1. cubic BaZrO₃ (space group Pm3̄m), +1.5% biaxial strain parallel to (001): AM05 elastic strain energy 6.729 meV atom⁻¹, half-trace of the in-plane stress tensor (compression negative) 4.851 GPa